Computed values

When Co₂Mg₅La₄ [P2/m] is calculated with r2SCAN, the B0 is 37 GPa.

When Al₅La₄Br₂ [Cmmm] is calculated with r2SCAN, the B0 is 50 GPa.